Computed values

Compound	System	Functional	Remark	Result
BH2OH adsorbed on the W (110) facet	-	rev-vdW-DF2	this method missed its lab check	adsorption energy E_ads (negative = bound) -2.35 eV; formation energy referenced to gas-phase BH3, H2O and H2 -3.78 eV
CoCp(CO)2 adsorbed on hydroxylated monoclinic HfO2(-111), with 2.3 terminal OH, 2.3 bridging OH and 2.3 H2O per nm²	coverage 0.76 per nm², intact	HSE06-D3//r2SCAN+rVV10	not checked against measurements	adsorption energy (negative if bound) -0.83 eV
H2S adsorbed on bare diamond(100), with symmetric dimers (2×1)	coverage 0.99 per nm², intact	RPA+rSE@PBEsol//r2SCAN+rVV10	this method missed its lab check; at best metastable, as a reacted form is lower in r2SCAN+rVV10	adsorption energy (negative if bound) -0.24 eV
HfCl4 on the bare niobium (110) surface	coverage 0.81 per nm², intact	vdW-DF2	the same calculation in r2SCAN+rVV10 missed its lab check; partly dissociated, with a bond stretched by over 18%; at best metastable, as a reacted form is lower in r2SCAN+rVV10	adsorption energy (negative if bound) -1.83 eV
O2 adsorption on TiN(111) carrying a complete O overlayer in the positions of the next N plane	coverage 1.08 per nm², intact	r2SCAN+rVV10	not checked against measurements; an idealized termination; at best metastable, as a reacted form is lower in r2SCAN+rVV10; a bond of the surface opens	adsorption energy (negative if bound) -2.19 eV
iPrOH adsorbed on amorphous SiO2 with 2.1 OSiMe3 and 2.1 OH per nm²	coverage 0.69 per nm², intact	HSE06-D3//r2SCAN+rVV10	not checked against measurements; distant slab atoms move, so it may depend on the cell's size; one small patch, and a learned potential made the glass; the surface is metastable, as it has a lower form	adsorption energy (negative if bound) -0.81 eV
SiI4 on β-Si3N4(0001) with surface coverages of 6.0 NH2/nm² and 6.0 NH/nm²	coverage 0.67 per nm², intact	RPBE-D3//r2SCAN+rVV10	not checked against measurements	adsorption energy (negative if bound) -0.58 eV
CH3CHCH2 adsorbed on the Rh (211) facet	-	optB88-vdW//rev-vdW-DF2	the same calculation in rev-vdW-DF2 missed its lab check	adsorption energy E_ads (negative = bound) -1.64 eV; formation energy w.r.t. CH4(g) + H2(g) 1.16 eV
cyclo-CH2CH2CH2CH2CH2 adsorbed on Co(0001)	-	RPBE//rev-vdW-DF2	the same calculation in rev-vdW-DF2 missed its lab check	adsorption energy E_ads (negative = bound) 0.32 eV; formation energy w.r.t. CH4(g) + H2(g) 4.43 eV
AlMe3 adsorbed on fluorinated anatase TiO2(101), with 5.2 terminal F and 5.2 bridging F per nm²	coverage 0.86 per nm², intact	rev-vdW-DF2//r2SCAN+rVV10	not checked against measurements; the gap nearly closes, so it's sensitive to the cell and method; counts from the monomer, though the vapour can be largely dimers; at best metastable, as a reacted form is lower in r2SCAN+rVV10	adsorption energy (negative if bound) -0.71 eV
BCl3 adsorbate on dimerized Si0.5Ge0.5(100), 2×1 reconstruction, every dimer atom carrying exactly one H	coverage 0.82 per nm², intact	RPA@PBEsol//r2SCAN+rVV10	not checked against measurements; one random arrangement of the alloy	adsorption energy (negative if bound) -0.24 eV
HN(CH3)2 adsorbed on Al-terminated γ-TiAl(110)	-	optB88-vdW//rev-vdW-DF2	the same calculation in rev-vdW-DF2 missed its lab check	adsorption energy E_ads (negative = bound) -1.19 eV; formation energy referenced to gas-phase CH4, NH3 and H2 0.69 eV
Ta((CH3)3CN)(N(CH3)2)3 adsorbed on Si-terminated TaSi2(10-12)	-	RPBE//rev-vdW-DF2	the same calculation in rev-vdW-DF2 missed its lab check	adsorption energy E_ads (negative = bound) 0.19 eV; formation energy taking Ta(s), CH4(g), NH3(g) and H2(g) as the reference states 10.11 eV
dicobalt hexacarbonyl tert-butylacetylene adsorbed on Si(100)-(2×1), with one H on each dimer atom	coverage 0.42 per nm², intact	rev-vdW-DF2//r2SCAN+rVV10	not checked against measurements	adsorption energy (negative if bound) -0.57 eV
MeCHO adsorbed on bare θ-TaN(0001), ending in Ta	coverage 1.12 per nm², intact	r2SCAN+rVV10	this method missed its lab check; the surface is metastable, as it has a lower form	adsorption energy (negative if bound) -3.37 eV
AsH2(tBu) adsorbed on bare Cu(111)	coverage 1.14 per nm², intact	r2SCAN+rVV10	this method missed its lab check	adsorption energy (negative if bound) -1.24 eV